DFT results

Ca2Ni4Al3Ga [C222, #21]; r²SCAN-L (remark: doubtful: it includes the strain energy of another functional's geometry); energy of mixing from CaNi2Ga2 and CaNi2Al2 in the I4/mmm structure: 1.190 meV/atom
CaNi2AlGa [F222, #22]; r²SCAN-L (remark: doubtful: it includes the strain energy of another functional's geometry); energy of mixing from CaNi2Ga2 and CaNi2Al2 in the I4/mmm structure: 3.193 meV/atom